Calculated properties

## wurtzite AlN, Mg_{Al}-H_{i} pair, net magnetization 0 μB (q = 0), 1 μB (q = -1), metastable geometry for q = -1
HSE06 + one-dimensional multiphonon theory results
remark: one charge is never the lowest (negative U); one vibration describes it poorly; other routes probably dominate; such values missed their lab check badly, and real capture can be far faster
hole capture cross-section σp at 300 K via direct multiphonon emission, defect charge q = -1 before capture: 1e-17 cm²
hole capture cross-section σp at 150 K via direct multiphonon emission, defect charge q = -1 before capture: 1.4e-17 cm²
hole capture cross-section σp at 450 K via direct multiphonon emission, defect charge q = -1 before capture: 1.4e-17 cm²
nonradiative hole capture coefficient at 300 K, direct multiphonon emission, for a centre initially in charge state -1: 9.5e-11 cm³/s
activation energy of the hole capture cross section near 300 K for charge state -1: 0.01 eV